First-principles data

Formula; System; Theory; Maximum bond angle θ(Br-B-C) [deg]
gaseous BBr3(CO)⁻; doublet, anion of: tribromo(carbonyl)boron; ωB97X-D3(BJ); 112